An O atom (in C9H21O3Ti; bonded to C and Ti; one of 2 alike) of the adsorbed product of the step O-H* + Ti(OiPr)4 → O-Ti(OiPr)3* + iPrOH on (0001) face of wurtzite-structure ZnO after hydroxylation, carrying 5.6 OH bridges per nm² (coverage 0.92 per nm²) was studied in r2SCAN ΔSCF on r2SCAN+rVV10 geometries (remark: its lab check passed, but had no case like this; the slab has an unscreened polarization field; the product may have lower forms), where its final-state relaxation term in BE(O 1s) − BE(substrate O 1s) equals 0.83 eV.